formula, symmetry, case, method, remark, result, lab value
In2Sb2S3Te3, "P2/m, #10", applied [100]–[010] shear of +2.4%, HSE06+D3(BJ), -, density of states within about 0.2 eV of the Fermi level 0.166 states/eV per atom, -
Ba6Bi3N2, "I4/mmm, #139", -, r2SCAN+rVV10, -, formation energy -0.82 eV/atom, -
La2Te2HF, "P-6m2, #187", -, r²SCAN, -, formation energy -2.27 eV/atom, -
PbGeSi4N8, I-4, +3% shear strain between [100] and [001], GFN1-xTB (tight binding), -, mean electron effective mass 0.82 m_e, -
PbSnTeSe, "Pmm2, #25", uniaxial strain ∥ [100]: -1%, MS-B86bl, -, "energy relative to the unstrained cell 0.561 meV/atom; uniaxial stress, positive in tension -0.514 GPa", -
CoNi2Zn, P4mm, -, MACE-MPA-0 (machine-learned potential), -, lowest optical phonon at the zone centre (negative if imaginary) 129.9 cm⁻¹, -
CO2-III, "Cmce, #64", P = 4 GPa, mBJ, -, hole mass (harmonic mean over directions) 3.284 m_e, -
HfRu3C, Pm-3m, "+1.6% biaxial strain in the (110) plane, other dimensions held", r²SCAN, -, calculated band gap 0.00 eV, -
Y2Si2O7, "Fd-3m, #227", uniaxial strain ∥ [110]: +1%, BLYP, -, mean electron effective mass 0.38 m_e, -
La4PdO7, C2/m, -0.5% uniaxial strain along [001], r²SCAN, -, "energy relative to the unstrained cell 0.184 meV/atom; uniaxial stress, positive in tension -0.607 GPa", -
Hf2RuPdP2, "Cm, #8", -, MACE-MPA-0 (machine-learned potential), -, energy relative to the I-42d order 8.714 meV/atom, -
LuBiC3N6, R3, -, r²SCAN, -, mean electron effective mass 1.16 m_e, -
CrVO4-type GaPO4, "Cmcm, #63", -, HSE06, doubtful: it includes the strain energy of another functional's geometry, formation energy -2.24 eV/atom, "GaPO4 (trigonal, P3121): formation enthalpy -1413 kJ/mol, or -2.441 eV/atom"
GaBP2, "P3m1, #156", -, GGA-PBEsol, -, lowest optical phonon at the zone centre (negative if imaginary) 66.90 cm⁻¹, -
Li2SiSO6, "R3, #146", -, HSE06, -, bulk modulus 119 GPa, -
N2S3O2, "C2/c, #15", -, r2SCAN+D3(BJ), doubtful, formation energy -0.26 eV/atom, -
CsAuHgTe2, Cmme, -, MGGAC, -, calculated band gap 1.33 eV, -
Mg2Sn5S5Se2, "R3m, #160", -, GGA-PBEsol, -, volume 22.8 Å³/atom, -
C10H8N2S, "P-1, #2", P = 1.5 GPa, HISS, -, calculated band gap 4.27 eV, -
Rb3TeO3F3, "R3, #146", -, GGA-PBEsol, -, mean electron effective mass 0.68 m_e, -
TaMo3SSe7, "Pm, #6", -, r2SCAN+D3(BJ), -, density of states within about 0.4 eV of the Fermi level 0.292 states/eV per atom, -
MgMoS4, P2/c, -, r2SCAN+rVV10, doubtful: it includes the strain energy of another functional's geometry, formation energy -0.79 eV/atom, -
fluorite-type MgF2, -, -, GGA-PBEsol, -, calculated band gap 6.24 eV, "MgF2 (P42/mnm): optical gap 11.8 eV (single crystal, approximate one-photon absorption edge)"
Pt2Ag5Au5, "Pmmm, #47", uniaxial strain ∥ [010]: -2%, GGA-PBEsol, doubtful, energy relative to the unstrained cell 1.877 meV/atom, -
Ta2Pt9Ni, "P4/mmm, #123", -, GGA-PBEsol, -, formation energy -0.52 eV/atom, -
Ti7Sn, "I4/mmm, #139", using the V7Sn cell parameters, r²SCAN, -, bulk modulus 177 GPa, -
MgPb3TeS2Se, P1, at 0.5 GPa, HSE06, -, mean electron effective mass 0.28 m_e, -
CaAgCl6, "R-3m, #166", using the BaAgCl6 cell parameters, v2-sregTM, -, density of states within about 0.2 eV of the Fermi level 0.286 states/eV per atom, -
La4In5Te13, "Pbam, #55", -, LDA, -, volume 32.0 Å³/atom, -
Ba2MnP2O8, "C2/m, #12", -, HSE06, doubtful, hole mass (harmonic mean over directions) 1.753 m_e, -
SrPtO3, "P6322, #182", using the CaPtO3 cell parameters, evGW0@r2SCAN, -, calculated smallest direct gap 4.966 eV, -
SnSiTe3, "P-31m, #162", (0001) in-plane biaxial strain of +0.75%, r2SCAN+rVV10, -, "density of states within about 0.2 eV of the Fermi level 0.393 states/eV per atom; energy relative to the unstrained cell 0.776 meV/atom; mean in-plane stress, positive in tension 0.546 GPa", -